Calculations on the reaction Zr(MeCp)2* → Zr(MeCp)* + (MeCp)* on Al-terminated D023-ZrAl3(110) with rev-vdW-DF2 yield a dTS(Zr-C), breaking bond of 3.26 Å, an imaginary frequency of the transition state (magnitude, rigid slab) of 35 cm-1, a Bader charge on the adsorbate in the transition state (net) of -0.23 e and a zero-point vibrational energy correction to the forward reaction barrier of 0.00 eV.